| Formula | Space group | Method | Theoretical Eg [eV] |
|---|---|---|---|
| Sc2InN | R-3m | hybrid DFT (HSE06) | 0.00 |
| Ag2Bi2Na3Rb | Pm | DFT (PBEsol) | 0.27 |
| Ga6As5Sb | Pmm2 | optB88-vdW | 0.00 |
| Cd2SiO4 | I-42m | hybrid DFT (HSE06) | 3.39 |